First-principles data

SG4 predicts that hexagonal NW (P6_3mc) has a N(E) within ~0.2 eV of E_F of 0.689 states/eV per atom, a mean Fermi velocity ⟨v_F⟩ of 3.945 10⁵ m/s and a ΔE relative to Pnma of 192.8 meV/atom.
HSE06 hybrid DFT gives tetragonal Cu2FePt (I-4m2) a N(E) within ~0.2 eV of E_F of 0.203 states/eV per atom, a spin polarization near the Fermi level of -4.39 % and a maximum atom-resolved spin moment of 3.469 μ_B.
mBEEF predicts that hexagonal ordered Li2PdGa0.5Al0.5 (P-6m2) has a N(E) within ~0.2 eV of E_F of 0.393 states/eV per atom.
r2SCAN meta-GGA gives orthorhombic Pd3Ti2 (Cmcm) a N(E) within ~0.2 eV of E_F of 0.707 states/eV per atom.
DFT-LDA predicts that Al5P4As (R-3m) has a N(E) within ~0.2 eV of E_F of 0.317 states/eV per atom.
GGA-PBEsol gives trigonal Al2PdPt3Y2 (P3m1) (-1% uniaxial strain along [0001]) a N(E) within ~0.2 eV of E_F of 0.527 states/eV per atom, an energy relative to the unstrained structure of 0.760 meV/atom and a uniaxial stress (+ tensile, − compressive) of -1.396 GPa.
AM05 predicts that rhombohedral AlCo3Sc2 (R-3m) has a N(E) within ~0.2 eV of E_F of 1.185 states/eV per atom.
r²SCAN+rVV10 gives tetragonal Nb2Pd (P4/nmm) a N(E) within ~0.2 eV of E_F of 0.797 states/eV per atom.
GGA-PBEsol predicts that tetragonal Ga7Pt2Sc (I4/mmm) (+1.2% biaxial strain in the (110) plane) has a N(E) within ~0.2 eV of E_F of 0.273 states/eV per atom and an avg. in-plane stress (+ = tension) of 1.748 GPa.
rMS-RPBEl gives Zr2O (P42/mnm) a N(E) within ~0.2 eV of E_F of 0.496 states/eV per atom.
OFR2 gives rhombohedral Sb2Te3 (R-3m) (+1.5% biaxial strain in the (10-10) plane) a N(E) within ~0.2 eV of E_F of 0.282 states/eV per atom.
GGA-PBEsol gives monoclinic Al2Ni (C2/m) (-0.75% biaxial strain in the (100) plane) a N(E) within ~0.2 eV of E_F of 0.432 states/eV per atom, an energy relative to the unstrained structure of 1.196 meV/atom and an avg. in-plane stress (+ = tension) of -1.713 GPa.
rVV10 gives cubic Os3Si (Fm-3m) a N(E) within ~0.2 eV of E_F of 1.498 states/eV per atom and a mean Fermi velocity ⟨v_F⟩ of 2.624 10⁵ m/s.
r²SCAN+SOC gives rhombohedral GePt4Te5 (R-3m) a N(E) within ~0.2 eV of E_F of 0.471 states/eV per atom.
HSE06 hybrid DFT predicts that tetragonal IrV2 (I4/mmm) has a N(E) within ~0.2 eV of E_F of 0.828 states/eV per atom and a mean Fermi velocity ⟨v_F⟩ of 4.332 10⁵ m/s.
GGA-PBEsol predicts that tetragonal NbPd8W (P4/m) has a N(E) within ~0.2 eV of E_F of 0.722 states/eV per atom.